Calculated properties

Task: estimate the PBEsol result for Nb2Ni2GeSi (Pmc21).
Answer: volume 14 Å³ per atom

Q: What does r²SCAN give for In₄NPAs₂ (P-4m2, No. 115)?
A: The density is 5.648 g/cm³, the mean distance to the nearest neighbour is 2.462 Å, the lattice constant a is 4.097 Å, the lattice constant c is 11.46 Å and the mean distance from the In site to its first shell of neighbours is 2.477 Å.

Task: estimate the HSE06 result for Ge₅SSe₃Te (I4mm, No. 107).
Answer: theoretical band gap 0.5 eV

Q: What does r²SCAN give for Hf2TaTiO8 (C222)?
A: The net moment is 0.1 μB per atom.